With DD-PBE0 on HSE06 geometries, we obtain for Mg on Si's site next to O on C's site in 4H-SiC (P63mc) (4H polytype, charge -1, spin 1/2, on the hexagonal site of C and the quasi-cubic site of Si, about Cs symmetry, nucleus: Si with 4 C at 1.89 to 1.90 Å, 2.7 Å from the atom with the most spin) (remark: the isotropic part lacks core polarization) a Si-29 contact hyperfine constant of -37.7 MHz and an axial component b of the ²⁹Si hyperfine tensor (A∥ = a + 2b) of -1.59 MHz.
With PBEsol on HSE06 geometries, we obtain for Ag on Si's site next to interstitial H in diamond cubic Si (Fd-3m) (charge 0, spin 1, about C3v symmetry, nucleus: Si with 1 H at 1.49 Å and 3 Si at 2.33 Å, 4.29 Å from the atom with the most spin) (remark: not fully relaxed; the isotropic part lacks core polarization) a Si-29 contact hyperfine constant of 1.17 MHz and an axial component b of the ²⁹Si hyperfine tensor (A∥ = a + 2b) of 0.42 MHz.